- Ti2C (Fd-3m), -3% biaxial strain in the (001) plane: LDA DOS within ~0.4 eV of E_F 0.565 states/eV per atom